BaBr3Li [Cmcm], species: Br; r²SCAN; energy required to release solid Br: 3.49 eV per Br atom; mass fraction released as Br in the first step: 20.8 %
Tl2HfBr6 [P4/mnc]; rev-vdW-DF2; energy required to release solid Br: 1.79 eV per Br atom
RbTl4Br5 [Cmcm]; rev-vdW-DF2 (remark: the crystal is unstable); energy required to release solid Br: 1.68 eV per Br atom
Cs2PdBr4 [P4/mmm]; r²SCAN+rVV10 (remark: the crystal is unstable); energy required to release solid Br: 0.66 eV per Br atom